Computed values

Crystal; Space group; System; Method; Remark; Result
low-density amorphous InGaZnO4 (4.75 g/cm³); -; Ga atom (bonded to 5 O at 1.86 to 2.17 Å), quenched, defect-free, sample ID 7; LAK on r2SCAN geometries; "such values missed their lab check; a learned potential made the glass"; C_Q (e²qQ/h) of ⁷¹Ga 14.2 MHz
Ge dangling bond (backed by two Ge and one O) with added OH near the interface of HfO2 on Ge(001); -; at a depth of 0.3 Å in Ge, measured from interface 2 between its lower (001) face and HfO2; HISS; "one site in one model; the site was built around H, so may be tight; a lower structure may be missing; the passivant also bonds to other atoms; includes a wider rearrangement of the stack; not checked against measurements"; "E_bind (>0 = bound) relative to free OH•, charge 0 before and after 4.09 eV; binding energy (positive if bound) relative to a free OH radical (Fermi level at the VBM of Ge) 4.09 eV; binding energy (positive if bound) relative to a free OH radical (Fermi level at mid-gap of Ge) 3.90 eV; binding energy (positive if bound) relative to a free OH radical (Fermi level at the CBM of Ge) 3.43 eV"
bare W(110); -; ordered monolayer of the phosphonic acid C8H19O3P (R-PO(OH)2 → RPO3* + H2, R = octyl), 4.72 molecules per nm², 1 per cell; rev-vdW-DF2; not checked against measurements; "energy of reaction per attached molecule starting from the unfunctionalised substrate and the gas (negative if downhill) -4.00 eV; energy change per unit area on reaction of the gas with the uncoated surface (negative if energy is released) -18.9 eV/nm²; work function of the bare surface 5.07 eV"
bare copper(111); -; "reaction CoCp2 → Co(C5H5)* + C5H5* (CoCp2 = bis(cyclopentadienyl)cobalt) at a full inhibitor layer of aniline (bound by aniline → C6H6N* + ½ H2; 5.4 per nm²), 1.48 nm² periodic slab, gas held at 10 Pa"; transition-state theory on r2SCAN+rVV10; "not checked against measurements; a surface atom is drawn up, over an unknown barrier; from a constrained structure, not a true saddle; the final products' energy is unknown; with estimated vibrations"; "log10 of the site-normalized net reaction rate in s⁻¹ at 150 °C, with competing channels neglected -41.8; log10 of the site-normalized net reaction rate in s⁻¹ at 250 °C, with competing channels neglected -33.8; log10 of the site-normalized net reaction rate in s⁻¹ at 350 °C, with competing channels neglected -28.3"
SiC; P63mc; Ni on Si's site at the Si core of the basal 90° Shockley partial, 4H polytype, Burgers vector 1/3⟨1-100⟩, line along ⟨11-20⟩, glide plane (0001), core structure: glide set, with the double-period reconstruction, one defect per 12.3 Å of line; HSE06 on r2SCAN geometries; the same calculation in r2SCAN missed its lab check in Si; "defect–dislocation binding energy for q = -1, positive for attraction 1.94 eV; defect–dislocation binding energy for q = +1, positive for attraction 3.16 eV; defect–dislocation binding energy for q = 0, positive for attraction 2.66 eV"
BCl3 adsorbed on amorphous SiO2 with 4.1 OH per nm²; -; coverage 0.69 per nm², intact; RPA@PBEsol//r2SCAN+rVV10; "not checked against measurements; one small patch, and a learned potential made the glass; the surface is metastable, as it has a lower form"; adsorption energy, negative when adsorption is favourable -0.63 eV
initially unpassivated ruthenium (0001) surface with nitrogen adsorbed to an areal density of 11.9 atoms/nm²; -; reaction N(g) → N(surface), simulation cell with a 0.76 nm² cross-section parallel to the surface; rev-vdW-DF2//r2SCAN+rVV10; "r2SCAN+rVV10 missed its lab check; a rebuilt layer, which a real surface needn't reach"; average reaction energy from zero to this coverage -5.45 eV
gas-phase reaction SiH2Me2 + H2O → SiHMe2(OH) + H2; -; -; transition-state theory on ωB97M(2)//PBE0-D3(BJ); "not checked against measurements; the barrier from the reactants' complex may be much higher"; "log10 of the pseudo-first-order rate coefficient (s⁻¹) at 200 °C under 100 Pa of the co-reactant -14.3; log10 of the pseudo-first-order rate coefficient (s⁻¹) at 300 °C under 100 Pa of the co-reactant -11.3; log10 of the pseudo-first-order rate coefficient (s⁻¹) at 400 °C under 100 Pa of the co-reactant -9.2"
atomic O adsorbed on amorphous Si3N4 with 4.3 F and 4.3 NH per nm²; -; coverage 0.86 per nm²; RPBE-D3//r2SCAN+rVV10; "not checked against measurements; one small patch, and a learned potential made the glass; the surface is metastable, as it has a lower form; a bond of the surface opens"; "adsorption energy, negative when adsorption is favourable -5.23 eV; adsorption energy with respect to 1/2 O2(g) -2.33 eV"
aqueous cleavage of the Si-H bond of SiH-H on an edge of a ten-atom cage cut from silicon and capped with H, as on a (100) face (a cluster model of silicon) by HF2⁻; -; 3 extra explicit H2O, [etchant] = 1 M, associative pathway; LC-ωPBE-D3(BJ)/SMD//B3LYP-D4; "this method missed its lab check; the change with temperature is unreliable; a structure keeps a stray imaginary mode; the vibrations don't confirm a saddle; B3LYP-D4 and ωB97M-V disagree, so the saddle may be misplaced"; log10 of the reaction rate per bond in 1/s from the Eyring equation at 80 °C with 1 M etchant -4.5
cyclo[CH2CH2CH2CH2CH2CH] adsorbed on Si-terminated C49-TiSi2(021) (axes a < c < b); -; -; RPBE//rev-vdW-DF2; the same calculation in rev-vdW-DF2 missed its lab check; energy of formation from CH4(g) and H2(g) 5.39 eV
bare W(110) surface relative to amorphous SiO2 with 4.1 OH nm⁻²; -; "initial uptake of (cyclopentadienyl)tris(dimethylamido)hafnium after the inhibitor trimethoxy(propyl)silane (100 Pa; a layer with a one-molecule gap in each cell wherever it stays), precursor supplied at 10 Pa"; transition-state theory on optB88-vdW//r2SCAN+rVV10 (no better than guessing on published processes); "r2SCAN+rVV10 missed its lab check on sticking probabilities; first steps on ideal surfaces, not a film's selectivity; one patch of a glass that a learned potential made; the slab has a lower form; this approach missed its lab check on selectivity"; log10 of the uptake selectivity for W(110) over SiO2 (ratio of rates) at 150 °C 0.0